Calculated properties

Compound & Symmetry & Theory & Formation energy per atom [eV per atom] \\
\hline
Ag3Ni12Co & P4/mmm, No. 123 & PBEsol & 0.17 \\